{"formula": "CH2ClI", "sg": "Pna21", "case": "+0.5% (001) biaxial strain", "xc": "PBE0", "calculated direct gap E_g,dir [eV]": 5.406}
{"formula": "BeZnSnGeP4", "sg": "Ama2", "xc": "DFT-r2SCAN", "total energy with respect to the I-4-ordered phase [meV atom⁻¹]": 31.19}
{"formula": "Co2CuSn", "sg": "Fm-3m", "xc": "DFT-r2SCAN", "remark": "without LO-TO splitting", "highest phonon wavenumber at q = 0 (without LO–TO splitting) [1/cm]": 251}
{"formula": "Ga5Al3PSb7", "sg": "Pmm2", "xc": "DFT-r2SCAN", "CBM effective mass [mₑ]": 0.14}
{"formula": "Sc4FePt", "sg": "P4/mmm", "xc": "PET-OMat-S (machine-learned potential)", "lowest optical phonon frequency at Γ (imaginary shown as negative) [1/cm]": 59.93}
{"formula": "CaOF", "sg": "C2/m", "xc": "DFT-HSE06", "calculated electronic band gap [eV]": 5.8}
{"formula": "Na3Mg4Y", "sg": "P4/mmm", "xc": "SevenNet-l3i5 (machine-learned potential)", "Hill-averaged shear modulus G_H [GPa]": 6.53, "Young's modulus (Voigt–Reuss–Hill average) [GPa]": 17.58, "elastic constant C11 [GPa]": 28.74, "elastic constant C12 [GPa]": 12.06, "elastic constant C13 [GPa]": 15.15, "elastic constant C33 [GPa]": 29.60}
{"formula": "zinc-blende SiGe", "sg": "F-43m", "case": "-2.4% uniaxial strain along [001]", "xc": "DFT-HSE06", "calculated electronic band gap [eV]": 0.7, "experimental value": "Si0.5Ge0.5 (alloy, amorphous): optical gap 1.43 eV (film, hydrogenated a-Si,Ge:H, about 50 at.% Ge, magnetron sputtered, Tauc plot)"}
{"formula": "TiZnAl", "sg": "P63/mmc", "case": "-2% uniaxial strain along [1-100]", "xc": "DFT-PBEsol", "elastic strain energy [meV atom⁻¹]": 4.056, "uniaxial stress σ (positive in tension) [GPa]": -4.395}
{"formula": "Ba4TeSI2", "sg": "Imma", "xc": "DFT-HSE06", "remark": "doubtful: it includes the strain energy of another functional's geometry", "total energy with respect to the P2/m-ordered phase [meV atom⁻¹]": 4.524}
{"formula": "C5H4N2O2", "sg": "P21/m", "xc": "r2SCAN+D3(BJ)", "min. O–1NN distance [Å]": 1.042, "longest O bond length in the first coordination shell [Å]": 1.220}
{"formula": "Pt5NiZn4", "sg": "P4/mmm", "xc": "BEEF-vdW", "remark": "doubtful", "near-E_F spin polarization [%]": -45.46}
{"formula": "GeBi2Te4", "sg": "R-3m", "case": "uniaxially strained by -3.6% along [11-20], zero transverse strain", "xc": "DFT (LDA)", "elastic strain energy [meV atom⁻¹]": 12.17, "uniaxial stress σ (positive in tension) [GPa]": -3.603}
{"formula": "Ar", "sg": "Fm-3m", "case": "at 4.5 GPa", "xc": "HSE06+D3", "calculated direct gap E_g,dir [eV]": 10.91, "m_h* (harmonic average over directions) [mₑ]": 1.592, "experimental value": "Ar (fcc, Fm-3m) at ambient pressure: band gap 14.2 eV"}
{"formula": "CrPtF6", "sg": "P-1", "xc": "DFT-PBEsol", "crystallographic density D_x [g cm⁻³]": 6.092, "average nearest-neighbor distance ⟨d_NN⟩ [Å]": 1.892, "a [Å]": 4.884, "b [Å]": 5.014, "c-axis lattice parameter [Å]": 5.292, "⟨d⟩ from the Cr site to its 6 NNs [Å]": 1.887}
{"formula": "RhPS", "sg": "Pmn21", "xc": "DFT-r2SCAN", "transverse sound velocity v_t of the polycrystalline aggregate [km s⁻¹]": 4.074, "θ_D^el [K]": 540.0}
{"formula": "HfV2C2", "sg": "R-3m", "case": "under uniaxial strain of +1.5% in the [11-20] direction", "xc": "PET-OMAD-S (machine-learned potential)", "mean atomic volume [Å³/atom]": 11}
{"formula": "SrPb2Te3", "sg": "P-3m1", "xc": "DFT (LDA)", "CBM effective mass [mₑ]": 0.16}
{"formula": "TaCu3", "sg": "Fm-3m", "xc": "RPA@r2SCAN", "formation energy per atom [eV atom⁻¹]": 0.1}
{"formula": "BaZnSi", "sg": "P63/mmc", "xc": "DFT-r2SCAN", "electronic density of states near the Fermi level (within about 0.2 eV) [states/eV per atom]": 0.231}
{"formula": "AgInGeS4", "sg": "I-4", "xc": "DFT-PBEsol", "formation energy per atom [eV atom⁻¹]": -0.4}
{"formula": "CdS (cadmium(II) sulfide)", "sg": "P63mc", "xc": "DFT-PBEsol", "CBM effective mass [mₑ]": 0.11, "experimental value": "CdS (hexagonal, P63mc): electron mass 0.21 m_e"}
{"formula": "ZrNiGe4", "sg": "P4/mmm", "case": "-1% (001) biaxial strain", "xc": "DFT-r2SCAN", "mean atomic volume [Å³/atom]": 17}
{"formula": "HfMnRhGe", "sg": "F-43m", "xc": "PET-OMat-S+D3(BJ) (machine-learned potential)", "Hill-averaged shear modulus G_H [GPa]": 93.29, "Young's modulus (Voigt–Reuss–Hill average) [GPa]": 242.6, "elastic constant C11 [GPa]": 352.4, "elastic constant C12 [GPa]": 127.4, "elastic constant C44 [GPa]": 82.32, "Poisson's ratio (Hill)": 0.300}